{"formula": "La3As2Se", "sg": "Immm", "xc": "r2SCAN", "remark": "without LO-TO splitting", "highest optical phonon frequency at Γ [1/cm]": 167}